| crystal | system | theory | remark | result |
|---|---|---|---|---|
| methylated amorphous SiO2 (a model of SiOCH), with 2.8 Si-CH3 and 1.4 OH per nm², carrying the product of O-H* + Mo(MeCp)(CO)2(NO) → O-Mo(CO)2(NO)* + MeCpH | reaction Mo(CO)2(NO)* + H2 → Mo(CO)(NO)(H2)* + CO, 1.45 nm² cell, gas at 10 Pa | transition-state theory on rev-vdW-DF2//r2SCAN+rVV10 | not checked against measurements; a lower path may exist; one patch of a glass that a learned potential made; the slab may have a lower form | log₁₀ of the net reaction rate per surface site (s⁻¹) at 150 °C, side reactions ignored -19.6; log₁₀ of the net reaction rate per surface site (s⁻¹) at 250 °C, side reactions ignored -15.2; log₁₀ of the net reaction rate per surface site (s⁻¹) at 350 °C, side reactions ignored -12.1; log₁₀ of the net reaction rate per surface site (s⁻¹) at 450 °C, side reactions ignored -9.9 |
| bare Ru(10$\bar{1}$0) surface | reaction RuO4 → RuO3* + O*, 0.92 nm² cell, gas at 10 Pa | transition-state theory on r2SCAN+rVV10 | this method missed its lab check on sticking probabilities; a bond of the adsorbed molecule is much longer than in the gas; a higher saddle may lie on the way; other bonds change too; r2SCAN+rVV10's magnetism here may be an artefact; the product can fall back, so it assumes a further step that takes 1 s | log₁₀ of the net reaction rate per surface site (s⁻¹) at 150 °C, side reactions ignored -2.9; log₁₀ of the net reaction rate per surface site (s⁻¹) at 250 °C, side reactions ignored -2.3; log₁₀ of the net reaction rate per surface site (s⁻¹) at 350 °C, side reactions ignored -1.9; log₁₀ of the net reaction rate per surface site (s⁻¹) at 450 °C, side reactions ignored -1.6 |
| wurtzite CoO(0001) with 5.7 bridging OH per nm² (a model of cobalt's native oxide), carrying the product of O-H* + Mo(NtBu)2(NMe2)2 → O-Mo(NtBu)2(NMe2)* + HNMe2 | reaction Mo(NtBu)2(NMe2)* + H2 → MoH(NtBu)2* + HNMe2, 1.40 nm² cell, gas at 10 Pa | transition-state theory on HSE06-D3(BJ)//r2SCAN+rVV10 | not checked against measurements; the reference surface relaxed to a lower form; with estimated vibrations | log₁₀ of the net reaction rate per surface site (s⁻¹) at 150 °C, side reactions ignored -10.5; log₁₀ of the net reaction rate per surface site (s⁻¹) at 250 °C, side reactions ignored -8.0; log₁₀ of the net reaction rate per surface site (s⁻¹) at 350 °C, side reactions ignored -6.2; log₁₀ of the net reaction rate per surface site (s⁻¹) at 450 °C, side reactions ignored -5.0 |
| amorphous HfO$_{2}$ surface bearing 6.7 OH groups per nm² | reaction O-H* + Hf(NMe2)4 → O-Hf(NMe2)3* + HNMe2 (Hf(NMe2)4 = tetrakis(dimethylamido)hafnium) at a full inhibitor layer of 1,2-ethanedithiol (bound by ethanedithiol + OH* → C2H5S2* + H2O; 3.3 per nm²), 1.19 nm² cell, gas at 10 Pa | transition-state theory on ωB97M-V//r2SCAN+rVV10 | not checked against measurements; a surface atom is drawn up, over an unknown barrier; from a constrained structure, not a true saddle; one patch of a glass that a learned potential made; with estimated vibrations | log₁₀ of the net reaction rate per surface site (s⁻¹) at 150 °C, side reactions ignored -14.0; log₁₀ of the net reaction rate per surface site (s⁻¹) at 250 °C, side reactions ignored -12.4; log₁₀ of the net reaction rate per surface site (s⁻¹) at 350 °C, side reactions ignored -11.2 |
| bare Cu(111) surface | reaction [C6H6N]* + Cu(hfac)2 → hfac* + [C6H6N]Cu(hfac) (Cu(hfac)2 = bis(hexafluoroacetylacetonato)copper) at a full inhibitor layer of aniline (bound by aniline → C6H6N* + ½ H2; 5.4 per nm²), less one molecule per cell,, 1.48 nm² cell, gas at 10 Pa | transition-state theory on rev-vdW-DF2//r2SCAN+rVV10 | not checked against measurements; a product has no bond to the surface, and might desorb; a surface atom is drawn up, over an unknown barrier; crowded by its periodic images; no saddle was found; the products lie above the transition state; with estimated vibrations | log₁₀ of the net reaction rate per surface site (s⁻¹) at 150 °C, side reactions ignored -21.2; log₁₀ of the net reaction rate per surface site (s⁻¹) at 250 °C, side reactions ignored -16.4; log₁₀ of the net reaction rate per surface site (s⁻¹) at 350 °C, side reactions ignored -13.1 |
| amorphous MoO$_{3}$ with 4.1 OH/nm² (model of the native oxide on Mo) | reaction Ru(EtCp)2 → C14H17Ru* + H* (by C-H scission; Ru(EtCp)2 = bis(ethylcyclopentadienyl)ruthenium) at a full inhibitor layer of aniline (bound by aniline + OH* → C6H6N* + H2O; 2.7 per nm²), 1.46 nm² cell, gas at 10 Pa | transition-state theory on HSE06-D3(BJ)//r2SCAN+rVV10 | not checked against measurements; from a constrained structure, not a true saddle; one patch of a glass that a learned potential made; the product can fall back, so it assumes a further step that takes 1 s; with estimated vibrations | log₁₀ of the net reaction rate per surface site (s⁻¹) at 150 °C, side reactions ignored -8.2; log₁₀ of the net reaction rate per surface site (s⁻¹) at 250 °C, side reactions ignored -8.8; log₁₀ of the net reaction rate per surface site (s⁻¹) at 350 °C, side reactions ignored -9.6 |
| pristine TiN(100) | reaction [C6H6N]* + InMe3 → Me* + [C6H6N]InMe2* (InMe3 = trimethylindium) at a full inhibitor layer of aniline (bound by aniline → C6H6N* + ½ H2; 4.5 per nm²), less one molecule per cell,, 1.78 nm² cell, gas at 10 Pa | transition-state theory on rev-vdW-DF2//r2SCAN+rVV10 | not checked against measurements; the product can fall back, so it assumes a further step that takes 1 s; with estimated vibrations | log₁₀ of the net reaction rate per surface site (s⁻¹) at 150 °C, side reactions ignored -11.4; log₁₀ of the net reaction rate per surface site (s⁻¹) at 250 °C, side reactions ignored -11.9; log₁₀ of the net reaction rate per surface site (s⁻¹) at 350 °C, side reactions ignored -12.3 |
| pristine TiC(100) | reaction Ru(EtCp)2 → Ru(EtCp)* + EtCp* (Ru(EtCp)2 = bis(ethylcyclopentadienyl)ruthenium), 1.21 nm² cell, gas at 10 Pa | transition-state theory on rev-vdW-DF2//r2SCAN+rVV10 | this method missed its lab check on sticking probabilities; a structure isn't fully relaxed; crowded by its periodic images; with estimated vibrations | log₁₀ of the net reaction rate per surface site (s⁻¹) at 150 °C, side reactions ignored -16.3; log₁₀ of the net reaction rate per surface site (s⁻¹) at 250 °C, side reactions ignored -13.4; log₁₀ of the net reaction rate per surface site (s⁻¹) at 350 °C, side reactions ignored -11.5; log₁₀ of the net reaction rate per surface site (s⁻¹) at 450 °C, side reactions ignored -10.2 |
| amorphous Al2O3 with 7.2 F per nm² | reaction F* + Hf(MeCp)2Me(OMe) → OMe* + Hf(MeCp)2MeF (Hf(MeCp)2Me(OMe) = methoxo(methyl)bis(methylcyclopentadienyl)hafnium), 2.22 nm² cell, gas at 10 Pa | transition-state theory on optB88-vdW//r2SCAN+rVV10 | r2SCAN+rVV10 missed its lab check on sticking probabilities; a higher saddle may lie on the way; one patch of a glass that a learned potential made; the slab has a lower form | log₁₀ of the net reaction rate per surface site (s⁻¹) at 150 °C, side reactions ignored -4.9; log₁₀ of the net reaction rate per surface site (s⁻¹) at 250 °C, side reactions ignored -0.2; log₁₀ of the net reaction rate per surface site (s⁻¹) at 350 °C, side reactions ignored 2.0; log₁₀ of the net reaction rate per surface site (s⁻¹) at 450 °C, side reactions ignored 2.2 |
| bare W(110) surface | reaction Hf(NMe2)4 → Hf(NMe2)3* + NMe2* (Hf(NMe2)4 = tetrakis(dimethylamido)hafnium) at a full inhibitor layer of imidazole (bound by imidazole → C3H3N2* + ½ H2; 6.1 per nm²), 1.48 nm² cell, gas at 10 Pa | transition-state theory on optB88-vdW//r2SCAN+rVV10 | not checked against measurements; from a constrained structure, not a true saddle; the final products' energy is unknown; with estimated vibrations | log₁₀ of the net reaction rate per surface site (s⁻¹) at 150 °C, side reactions ignored -66.4; log₁₀ of the net reaction rate per surface site (s⁻¹) at 250 °C, side reactions ignored -55.1; log₁₀ of the net reaction rate per surface site (s⁻¹) at 350 °C, side reactions ignored -47.3 |
| β-Si$_{3}$N$_{4}$(0001) with Si-H and NH surface densities of 6.0 and 6.0 nm⁻² | reaction N-H* + Hf(NMe2)4 → N-Hf(NMe2)3* + HNMe2 (Hf(NMe2)4 = tetrakis(dimethylamido)hafnium), 1.50 nm² cell, gas at 10 Pa | transition-state theory on optB88-vdW//r2SCAN+rVV10 | r2SCAN+rVV10 missed its lab check on sticking probabilities | log₁₀ of the net reaction rate per surface site (s⁻¹) at 150 °C, side reactions ignored -9.9; log₁₀ of the net reaction rate per surface site (s⁻¹) at 250 °C, side reactions ignored -9.4; log₁₀ of the net reaction rate per surface site (s⁻¹) at 350 °C, side reactions ignored -9.0; log₁₀ of the net reaction rate per surface site (s⁻¹) at 450 °C, side reactions ignored -8.7 |